bare Mo(110) vs. amorphous Si3N4 (4.3 nm⁻² NH2, 4.3 nm⁻² NH), initial uptake of bis(tert-butylimido)bis(dimethylamido)molybdenum after the inhibitor butanal (100 Pa; a layer with a one-molecule gap in each cell wherever it stays), precursor at 10 Pa | transition-state theory on r2SCAN+rVV10 (no better than guessing on published processes) (remark: this method missed its lab check on sticking probabilities; first steps on ideal surfaces, not a film's selectivity; one patch of a glass that a learned potential made; the slab has a lower form; this approach missed its lab check on selectivity; uptake on Mo(110) may be too low) | log10 of the uptake rate on Mo(110) over that on Si3N4 (150 °C): -60.9 | log10 of the uptake rate on Mo(110) over that on Si3N4 (250 °C): -49.7 | log10 of the uptake rate on Mo(110) over that on Si3N4 (350 °C): -42.0
amorphous SiO2 surface with an OH density of 4.1 nm⁻², tricarbonyl(trimethylenemethane)ruthenium adsorbed on a full inhibitor layer of (3-aminopropyl)triethoxysilane (bound by APTES + H* → SiC7H18NO2* + C2H6O; 1.4 per nm²), less one molecule per cell,, 1.45 nm² cell | transition-state theory on ωB97M-V//r2SCAN+rVV10 (remark: not checked against measurements; one patch of a glass that a learned potential made; the slab has a lower form; with estimated vibrations) | Arrhenius activation energy of molecular desorption (250 °C): 0.69 eV | log10 of the rate constant of molecular desorption in s⁻¹ (150 °C): 9.4 | log10 of the rate constant of molecular desorption in s⁻¹ (250 °C): 10.9 | log10 of the rate constant of molecular desorption in s⁻¹ (350 °C): 12.0